1. Te2O3F2 [P-1], S_F center, 2i position, fractional coordinates 0.18, 0.46, 0.71: r²SCAN+rVV10 with HSE06 band edges (remark: further charges may be stable) spectral width of the emission at T = 300 K (e⁻ capture, initial q = 0) 0.56 eV
2. anatase (titanium dioxide), N_O center: r²SCAN with HSE06 band edges (remark: further charges may be stable) spectral width of the emission at T = 300 K (e⁻ capture, initial q = 0) 0.67 eV